{"formula": "Ta₂Zr₂MoP₅", "sg": "P6̄m2, hexagonal", "xc": "GGA-PBEsol", "resistivity ρ at 300 K [μΩ·cm]": 69.4}
{"formula": "Cd₅STe₄", "sg": "Imm2, orthorhombic", "xc": "PET-OMAD-S (machine-learned potential)", "direction-averaged lattice contribution to the thermal conductivity at room temperature [W m⁻¹ K⁻¹]": 3.215, "isotopically pure lattice thermal conductivity κ_pure at room temperature, averaged over x, y and z [W m⁻¹ K⁻¹]": 3.249}